Q: What does HSE06 ΔSCF on r²SCAN+rVV10 geometries give for a surface In atom (bonded to 4 O, and to Cl of the adsorbate; 1.3 Å below the adsorbate-free surface's top heavy atom) beside reacted HCl (split into Cl (on In) and H (on O)) on amorphous InGaZnO$_{4}$ with 6.9 OH groups/nm² (adsorbate coverage of 0.86 per nm²) (remark: its lab check passed, but had no case like this; one small patch, and a learned potential made the glass; the surface is metastable, as it has a lower form; other products may be lower)?
A: The In 3d5/2 core-level shift with respect to the substrate line is 0.68 eV.